the Si-terminated PtSi(011) slab with one Sn atom substituted for Si in its uppermost atomic plane (lattice parameters b < a < c) was studied in rev-vdW-DF2, where its height of Sn above the clean surface's top atoms equals 0.56 Å, its displacement of Sn from the lattice site equals 0.56 Å, its distance from Sn to the nearest Pt equals 2.79 Å, its distance from Sn to the nearest Si equals 3.08 Å, its Bader charge of Sn equals 0.62 e and its largest displacement of a host atom equals 0.09 Å.